Computed values

## cubic Pd [#225], substitutional copper dopant (CuPd), 1/27 substitution
r2SCAN results
substitutional energy: -0.30 eV

## orthorhombic InAu$_2$(100) surface [#36], 4.4 Å thin film
vdW-DF-cx results
remark: doubtful: it includes the strain energy of another functional's geometry
E$_{surf}$: 1.01 J/m2

## rhombohedral Si$_6$C [#160], neutral silicon vacancy (VSi) (site 11 of 12), supercell size: 42 atoms
GFN1-xTB (tight binding) results
density of states N(E) averaged over approximately E$_F$ ± 0.4 eV: 0.184 states/eV per atom

## orthorhombic HfSrO$_3$ [#63]
SCAN results
remark: doubtful: it includes the strain energy of another functional's geometry
formation energy: -3.52 eV/atom
lab value: HfSrO3 (monoclinic): formation enthalpy = -3.6972 eV/atom (298 K)

## orthorhombic BiPd$_4$InSb$_2$ [#44]
PET-MAD-S 1.6 (machine-learned potential) results
transverse elastic wave velocity in the polycrystal: 1.389 km/s
Debye temperature from elastic constants: 169.7 K

## triclinic Sc$_5$GeSe$_5$ [#2]
MGGAC results
density of states N(E) averaged over approximately E$_F$ ± 0.4 eV: 0.240 states/eV per atom

## HfZrGe2 [Pmc21], As substituting for Ge (next to 2 Ge, 4 Hf and 3 Zr), 1 in 16
PBEsol results
substitutional energy: 0.01 eV

## tetragonal Al$_2$CS [#122]
HSE06 results
calculated max. energy gap near E$_F$: 2.517 eV
calculated HOMO-LUMO gap: 2.517 eV

## monoclinic FeCaBaN$_2$(010) surface [#12], 9.9 Å thin film
PBEsol results
remark: not the ground state
E$_{surf}$: 0.69 J/m2

## cubic GaCr$_2$Se$_4$ [#227], neutral gallium-on-selenium antisite (GaSe), supercell size: 28 atoms, reference: pure elements
r2SCAN results
defect formation enthalpy ΔH$_f$: 2.27 eV

## orthorhombic Pd$_3$MgSr$_3$ [#63]
HSE06 results
cell volume per atom: 26.7 A^3/atom

## Pb4S3Se [R-3m], Sn substituting for Pb (next to 6 S), 1 in 16
HSE06 results
calculated max. energy gap near E$_F$: 0.560 eV
calculated HOMO-LUMO gap: 0.560 eV

## hexagonal Y$_2$PTe(11$\bar{2}$0) surface [#194], 6.1 Å thin film
r2SCAN results
E$_{surf}$: 1.21 J/m2

## tetragonal Cu$_2$Mg$_2$Ca(100) surface [#139], 4.2 Å thin film
PBEsol results
remark: doubtful
E$_{vac}$ − E$_F$: 3.38 eV

## VPt9Pd2 [P4/mmm], Fe substituting for V, 1 in 4
OFR2 results
remark: doubtful
total spin magnetic moment of the cell: 5.923 μ_B

## CaPtH4 [Immm], (100) surface, 11.6 Å film
r2SCAN results
calculated direct band gap: 1.807 eV

## trigonal MoTaC$_2$ [#164]
rMS-RPBEl results
density of states N(E) averaged over approximately E$_F$ ± 0.4 eV: 0.574 states/eV per atom

## CaMg4La5 [P4/mmm], (110) surface, 11.1 Å film
PBEsol results
remark: doubtful
density of states N(E) averaged over approximately E$_F$ ± 0.2 eV: 1.279 states/eV per atom

## monoclinic MnCaCsCl$_6$(100) surface [#5], 3.5 Å thin film
r²SCAN+rVV10 results
maximum local spin moment: 3.628 μ_B

## monoclinic WHf$_3$C$_4$(010) surface [#12], 8.0 Å thin film
PET-OMAD-S (machine-learned potential) results
E$_{surf}$: 3.35 J/m2

## tetragonal FeNaP [#129]
r²SCAN-L results
calculated E$_{gap}$: 0.00 eV

## FeB [Pnma], (001) surface, 4.0 Å film
PBEsol results
magnetic moment: 0.98 Bohr magnetons per atom

## tetragonal ZnMgSrGe$_2$ [#119]
r2SCAN results
cell length a: 4.417 Å
cell length c: 11.11 Å

## Mo$_2$SSe$_2$Te, neutral selenium vacancy (VSe) (site 1 of 2) in a sheet, supercell size: 36 atoms, reference: pure elements
PBEsol results
defect formation enthalpy ΔH$_f$: 2.85 eV

## monoclinic WNbS$_3$Se [#6], neutral selenium vacancy (VSe), supercell size: 36 atoms
TASK results
density of states N(E) averaged over approximately E$_F$ ± 0.4 eV: 0.301 states/eV per atom

## tetragonal AgTi$_2$(101) surface [#139], 5.6 Å thin film
PBEsol results
E$_{vac}$ − E$_F$: 3.63 eV

## orthorhombic CuAgCs$_2$Br$_3$Cl$_3$ [#42]
r2SCAN results
theoretical density: 4.366 g/cm^3
⟨d$_{NN}$⟩: 2.618 Å
cell length a: 10.38 Å
lattice parameter b: 10.97 Å
cell length c: 10.47 Å
average Br nearest-neighbor distance: 2.391 Å

## NiAu3 [I4/mmm], Pd substituting for Au (site 3 of 3), 3.33% Pd
PBEsol results
remark: doubtful
density of states N(E) averaged over approximately E$_F$ ± 0.4 eV: 0.820 states/eV per atom

## Al6AsSb5 [Cm], Te substituting for Sb (site 4 of 5), 1 in 30
PBEsol results
remark: doubtful
substitutional energy: 0.27 eV

## monoclinic LiNa$_3$N$_{12}$ [#12]
r2SCAN results
theoretical density: 1.956 g/cm^3
⟨d$_{NN}$⟩: 1.480 Å
cell length a: 10.16 Å
lattice parameter b: 7.077 Å
cell length c: 6.764 Å
β (conventional cell): 121.6 °

## rhombohedral In$_7$P$_3$As$_4$ [#146], tin incorporated on the arsenic sublattice (SnAs) (site 2 of 2), 1/8 substitution
HSE06 results
remark: doubtful
total spin magnetic moment of the cell: 0.250 μ_B
maximum local spin moment: 0.043 μ_B

## monoclinic OsRb$_2$F$_2$Br$_4$ [#12], sulfur incorporated on the fluorine sublattice (SF), 1/8 substitution
PBEsol results
substitutional energy: 2.80 eV